ScCuGe [P-62m], (11-21) surface, ending in CuGe over Sc by r2SCAN → workfunction 3.9 eV